Simulation summary

[DFT-HSE06] V_O–2H complex near the o-Hf₀.₅Zr₀.₅O₂(100)/a-SiO₂ interface, in the amorphous SiO₂, 0.6 Å away from interface 1 (remark: one site in one model; shallow levels aren't counted; the passivant doesn't stay bonded at the defect; includes a wider rearrangement of the stack): stable charge with the Fermi level at the VBM of orthorhombic Hf0.5Zr0.5O2 = 4 e, stable charge with the Fermi level at the CBM of orthorhombic Hf0.5Zr0.5O2 = 0.00 e